First-principles data

Y2ScAlO6 (P-6m2), neutral H interstitial defect, 30-atom cell, from the pure elements
functional: DFT-LDA
remark: doubtful: it includes the strain energy of another functional's geometry
ΔEf: 2.0 eV

K2TaNbO6 (Fm-3m), neutral missing Ta atom, 40-atom cell, from the pure elements
functional: GGA-PBEsol
ΔEf: 17.8 eV

GeSi5N8 (I-4), neutral missing N atom (next to 1 Ge and 2 Si), 28-atom cell, from the pure elements
functional: PBE+D3
remark: doubtful: it includes the strain energy of another functional's geometry
ΔEf: 4.1 eV

HfTa2C3 (P-3m1), neutral Ta antisite on the Hf site, 48-atom cell, from the pure elements
functional: DFT-LDA
remark: doubtful: it includes the strain energy of another functional's geometry
ΔEf: 0.9 eV

tetragonal ZrOS (P4/nmm), neutral O interstitial, 24-atom cell, from the pure elements
functional: GGA-PBE
ΔEf: -0.1 eV

SnGe3Si2N8 (Pm), neutral Sn antisite on the Ge site (site 1 of 3), 42-atom cell, from the pure elements
functional: r²SCAN
ΔEf: 0.8 eV

Cd3Al2SnO8 (Cm), neutral missing Al atom (site 2 of 2), 28-atom cell, from the pure elements
functional: r²SCAN
remark: doubtful: it includes the strain energy of another functional's geometry
ΔEf: 12.2 eV

Ta2F (Fmmm), neutral native F interstitial, 36-atom cell, Ta-rich
functional: r²SCAN
ΔEf: -1.0 eV

TiNbB2 (Amm2), neutral missing B atom (site 2 of 2), 28-atom cell, from the pure elements
functional: r²SCAN
ΔEf: 3.5 eV

InGa2AlO6 (Cm), neutral missing O atom (next to 1 Al and 2 Ga), 30-atom cell, from the pure elements
functional: SevenNet-l3i5 (machine-learned potential)
ΔEf: 5.1 eV

Si5C4Ge (Cm), neutral H interstitial defect, 30-atom cell, from the pure elements
functional: PBE+D3(BJ)
remark: doubtful: it includes the strain energy of another functional's geometry
ΔEf: 0.5 eV

CaAgAs (P31m), neutral missing Ca atom, 27-atom cell, from the pure elements
functional: r²SCAN
ΔEf: 4.0 eV

Y3Hf3CoHg2 (Amm2), neutral Y antisite on the Hg site, 27-atom cell, from the pure elements
functional: r²SCAN
remark: doubtful: it includes the strain energy of another functional's geometry
ΔEf: 1.5 eV

TaWS4 (P-6m2), neutral missing S atom (next to 3 W), 24-atom cell, from the pure elements
functional: SevenNet-0 (machine-learned potential)
remark: doubtful: it includes the strain energy of another functional's geometry
ΔEf: 3.0 eV

beryllium (P6_3/mmc), neutral C interstitial defect, 36-atom cell, from the pure elements
functional: PET-MAD-S 1.6 (machine-learned potential)
ΔEf: 3.2 eV

TaWN2 (Pmm2), neutral Ta antisite on the W site, 32-atom cell, from the pure elements
functional: r²SCAN
ΔEf: -2.3 eV

Ag2CuAl9 (P4/mmm), neutral B interstitial defect, 24-atom cell, from the pure elements
functional: GGA-PBEsol
ΔEf: 0.7 eV

Na2ClBr (R-3m), neutral Na-on-Br antisite, 28-atom cell, from the pure elements
functional: r2SCAN+rVV10
ΔEf: 6.0 eV

TaNbC2 (R-3m), neutral missing C atom (next to 6 Nb), 32-atom cell, from the pure elements
functional: GGA-PBE
ΔEf: 0.2 eV

Cd3ZnS4 (P-42m), neutral native Zn interstitial, under -0.5% of biaxial strain in the (001) plane, 32-atom cell, from the pure elements
functional: GGA-PBE
remark: doubtful: it includes the strain energy of another functional's geometry
ΔEf: 2.5 eV

W2MoSi6 (C222), neutral Mo antisite on the W site, 36-atom cell, from the pure elements
functional: GGA-PBEsol
ΔEf: -0.6 eV

Sc4Y3N7 (C2/m), neutral F interstitial, 42-atom cell, from the pure elements
functional: r2SCAN+rVV10
ΔEf: -0.7 eV

GaAlP2 (R3m), neutral Ga antisite on the Al site, 28-atom cell, from the pure elements
functional: MACE-MPA-0+D3(BJ) (machine-learned potential)
ΔEf: 0.3 eV

Pt10In2AsP (Pmmm), neutral P antisite on the In site, 28-atom cell, from the pure elements
functional: DFT-LDA
ΔEf: 2.1 eV

zirconium silicon sulfide (P4/nmm), neutral native S interstitial, 24-atom cell, from the pure elements
functional: GGA-PBE
remark: doubtful: it includes the strain energy of another functional's geometry
ΔEf: 4.8 eV

Cd3HgZnSe5 (Cm), neutral missing Se atom (site 6 of 6), 40-atom cell, from the pure elements
functional: r²SCAN
ΔEf: 1.9 eV

thortveitite-type YDS, neutral missing Si atom, 33-atom cell, from the pure elements
functional: MACE-MPA-0 (machine-learned potential)
ΔEf: 15.2 eV

YPt2Si2 (P4/nmm), neutral Pt vacancy (5-fold site), 30-atom cell, from the pure elements
functional: SevenNet-0 (machine-learned potential)
ΔEf: 2.4 eV

GeSiO4 (P2_1/c), neutral missing Ge atom, 36-atom cell, from the pure elements
functional: SevenNet-0+D3(BJ) (machine-learned potential)
ΔEf: 12.0 eV

metallic rhodium (Fm-3m), neutral B interstitial defect, 27-atom cell, from the pure elements
functional: r²SCAN
ΔEf: -0.1 eV

SnGeSi (Pm), neutral Sn vacancy (next to 2 Ge, 1 Si and 1 Sn), 24-atom cell, from the pure elements
functional: DFT-LDA
remark: doubtful: it includes the strain energy of another functional's geometry
ΔEf: 2.8 eV

Al2AsSb (R3m), neutral H interstitial defect, 28-atom cell, from the pure elements
functional: GGA-PBE
remark: doubtful: it includes the strain energy of another functional's geometry
ΔEf: 1.4 eV